Simulation summary

r2SCAN+rVV10 run on α-cristobalite SiO2(101) with 4.9 Si-CH3 per nm², etch step (*O)3Si(CH3) + HF(g) + H2O(g) → (*O)2SiF(CH3) + *OH + H2O(g) (HF breaking the Si-O back bond, with H2O as the proton's relay), 1.63 nm² cell (remark: not checked against measurements) finished: energy change on co-adsorbing the two unreacted molecules (negative means bound) = -0.99 eV, ΔE (separated reactants → separated products) = 0.48 eV, reaction energy from separated reactants to separated products at the most favorable site found = -0.51 eV, ΔE_rxn from isolated reactants to adsorbed products (before desorption) = 0.28 eV